Computed values

Sr3Rh4Sn4 (I-43m); r²SCAN; closest Rh–Sn contact distance 2.57 Å; closest Sr–Sn contact distance 3.33 Å
C11H9N5OS (P-1); r2SCAN+rVV10; energy above hull (E_hull) 286 meV atom⁻¹; cohesive energy per atom 5.01 eV atom⁻¹; calculated density 1.56 g cm⁻³
YAg2Sb2 (Cmcm); r²SCAN; closest Ag–Sb contact distance 2.87 Å; NN Ag–Ag separation 2.88 Å; NN Sb–Sb separation 3.04 Å; closest Y–Sb contact distance 3.18 Å
SrSnO3 (R-3); r²SCAN; ΔE(VB1–VB2) 0.01 eV
YbCd4O(BO3)3 (Cm); r²SCAN; average partial charge on ytterbium by Bader partitioning 2.20 e; average partial charge on cadmium by Bader partitioning 1.37 e; average partial charge on boron by Bader partitioning 2.40 e; average partial charge on oxygen by Bader partitioning -1.49 e
TiMnAs (P-62m); r²SCAN; average Bader volume of Ti 10.8 Å^3; average Bader volume of Mn 12.8 Å^3; average Bader volume of As 20.4 Å^3
KCr2O4 (P2/m); r2SCAN+U; g(E_F) 0.41 per eV per atom
CaPd2Al (Pmmn); r²SCAN; hyperbolic bandwidth 0.00 eV; average interband ε₂ between 800 and 2500 nm 37
La3Hg2 (I4/mmm); r²SCAN; ε_2 at 0.5 eV excluding the intraband (Drude) term 60; ε_2 at 0.75 eV excluding the intraband (Drude) term 53; ε_2 at 1 eV excluding the intraband (Drude) term 39; ε_2 at 1.25 eV excluding the intraband (Drude) term 29; ε_2 at 1.5 eV excluding the intraband (Drude) term 26; ε_2 at 2 eV excluding the intraband (Drude) term 23
Cs2KEuF6 (P-1); HSE06; theoretical min. direct gap 5.31 eV
Ti3Fe2Ga3 (P-62m); r²SCAN; L* 78; CIELAB a* 1; b* (CIELAB color) 2; CIELAB chroma 2
MgV2Co3Sb3 (Cc); r²SCAN; elastic constant C46 7.2 GPa
CaMnRhSi2 (I-4m2); r²SCAN; spectral position of the reflectivity minimum 390 nm; reflectance R(λ_dip) 41 %
Ca2RhPdSn4 (Amm2); r²SCAN; real dielectric function ε_1(633 nm) 1.0; imaginary part of the dielectric function at 633 nm 16
La2PdPt3Ga4 (P-4m2); r²SCAN; DOS(E_F) (with SOC) 0.58 per eV per atom
BaAl2O(BO3)2 (R32); r²SCAN; O 2p electron count per atom (filled states) 5.1; occupied O 2p band center relative to the valence band maximum -2.55 eV
Sc3Si (P42/n); r²SCAN; Sc 3d electron count per atom (filled states) 1.8; centre of gravity of the occupied Sc 3d states with respect to the Fermi energy -1.18 eV; Si 3p electron count per atom (filled states) 3.5; centre of gravity of the occupied Si 3p states with respect to the Fermi energy -2.43 eV
BiSc4N2S (P-6m2); r²SCAN; hyperbolic bandwidth 0.35 eV; average interband ε₂ between 800 and 2500 nm 31
Li3Ni2SbO6 (C2/m); r2SCAN+U; Ni spin moment magnitude (with SOC) 1.68 Bohr magnetons
Ca3ZnGa3Ge2 (P-62m); r²SCAN; real dielectric function ε_1(633 nm) 2.8; imaginary part of the dielectric function at 633 nm 38
Ti4Ni3Pt2 (C2/m); r²SCAN; partial DOS of Ti 3d states at E_F per eV and Ti atom 1.19; partial DOS of Ni 3d states at E_F per eV and Ni atom 0.61; partial DOS of Pt 5d states at E_F per eV and Pt atom 0.29
Y3Ni4Cu2 (C2/m); r²SCAN; partial DOS of Y 4d states at E_F per eV and Y atom 0.74; partial DOS of Ni 3d states at E_F per eV and Ni atom 0.38; partial DOS of Cu 3d states at E_F per eV and Cu atom 0.12
Fr3BAs2 (C2/c); r2SCAN+rVV10; energy above hull (E_hull) 0.0 meV atom⁻¹; calculated density 5.70 g cm⁻³; energy of formation including the spin-orbit interaction -0.490 eV atom⁻¹
Ba2NbWO6 (Fm-3m); r2SCAN+U shifted to the HSE06 gap; 589 nm absorption coefficient due to k-conserving transitions 46 per μm; photovoltaic efficiency limit of a 0.5 μm film from direct optical transitions 2.3 %